The etch step (*Si)2(*SiH)Si• + Br2(g) → (*Si)2(*SiH)SiBr + Br(g) (the dangling bond taking Br from Br2) on H-Si(100) surface (2×1, 1 H on each dimer atom) (simulation box with 1.18 nm² in-plane area) was studied in rev-vdW-DF2//r2SCAN+rVV10 (remark: not checked against measurements; without the halogen atom's spin-orbit coupling), where its relative energy of the separated products (separated reactants = 0) equals -1.30 eV and its final-state energy relative to the separated reactants (products still adsorbed) equals -2.01 eV. Within RPBE//rev-vdW-DF2, the reaction CO* → C* + O* on Al-terminated γ-TiAl(110) precovered with 13.9 N per nm² (slab area 1.37 × 10⁻¹⁴ cm² per cell) (remark: not checked against measurements; the surface itself rearranges; the layer rearranges into a higher form than its reference, and a lower one may exist; the layer rearranges into a lower form than its reference; an adsorbed state may be short-lived; the layer has a lower arrangement that the search missed; may include a further rebuilding of the surface) is found to have a reaction energy E$_{rxn}$, non-interacting separate adsorbates of -2.42 eV. Within rev-vdW-DF2//r2SCAN+rVV10, the etch step (*Si)3CH + NF2(g) → (*Si)3C• + NHF2(g) (NF2• taking H) on 4H-SiC(000$\bar{1}$) with a monolayer of H (one on each outermost C atom) (simulation box with 0.98 nm² in-plane area) (remark: not checked against measurements; on the hexagonally stacked one of this polytype's two terraces; the product is barely a minimum) is found to have a final-state energy relative to the separated reactants (products still adsorbed) of 0.55 eV and a desorption energy of the gas-phase product of 0.53 eV. Within r2SCAN+rVV10//rev-vdW-DF2, the reaction Al(EtCp)(CH3)* → Al(CH3)* + (EtCp)* on Al-terminated Ni2Al3(10-11) (remark: this method puts whole depositions too far uphill; an adsorbate's ring lies on the surface, and has nearly left its metal) is found to have a reaction energy E$_{rxn}$, non-interacting separate adsorbates of -1.00 eV.